First-principles data

According to PBEsol on HSE06 geometries, the manganese–cadmium complex (Mn_Ga–Cd_Ga) in GaN (charge 0, spin 3/2, about Cs symmetry, nucleus: Ga with 4 N at 1.94 to 1.97 Å, 3.17 Å from the atom with the most spin, mean of 2 alike) (remark: the isotropic part lacks core polarization) has an isotropic ⁶⁹Ga hyperfine coupling a of 15.1 MHz and an axial ⁶⁹Ga hyperfine coupling b (A∥ = a + 2b) of 0.98 MHz.
At the DD-PBE0 on HSE06 geometries level, the lithium–fluorine complex (Li_Ga–F_O) in beta-Ga2O3 (C2/m, No. 12) (charge 0, spin 1/2, on the Ga site with 4 O at a mean 1.84 Å and the O site with 3 Ga at a mean 1.91 Å, about C1 symmetry, nucleus: Ga with 4 O at 1.82 to 1.86 Å, 3.31 Å from the atom with the most spin) (remark: the isotropic part lacks core polarization) shows an isotropic ⁶⁹Ga hyperfine coupling a of -14.3 MHz and an axial ⁶⁹Ga hyperfine coupling b (A∥ = a + 2b) of 0.47 MHz.
According to DFT-HSE06, C on As's site next to a vacancy of As in zinc-blende GaAs (F-43m) (charge -1, spin 1/2, about C1 symmetry, nucleus: Ga with 4 As at 2.45 to 2.48 Å, 4.09 Å from the atom with the most spin) (remark: this charge is never the stable one; the isotropic part lacks core polarization) has an isotropic ⁶⁹Ga hyperfine coupling a of 162 MHz and an axial ⁶⁹Ga hyperfine coupling b (A∥ = a + 2b) of 5.93 MHz.